Computed values

With r2SCAN shifted to the HSE06 gap, we obtain for Bi2O2Se (I4/mmm) a theoretical onset above band gap of 1.05 eV, an onset of direct absorption at 10 per μm of 2.38 eV, a direct absorption at 589 nm of 0.00 per μm and an efficiency of an ideal solar cell 0.5 μm thick by direct absorption of 8.1 %.
With r2SCAN meta-GGA, we obtain for Y3Ru2Ge4 (C2/m) a bulk modulus of 109 GPa.
Calculations on monoclinic Na2O13W4 (#12) with r2SCAN + spin-orbit coupling yield a valence spin splitting of 0.00 meV, a valence spin splitting coefficient α of 0.00 eV Å, a conduction spin splitting of 0.00 meV and a conduction spin splitting coefficient α of 0.00 eV Å.
Calculations on hexagonal Al3C3Er (#194) with HSE06 hybrid DFT (remark: 4f levels left out) yield a theoretical least direct gap of 1.81 eV.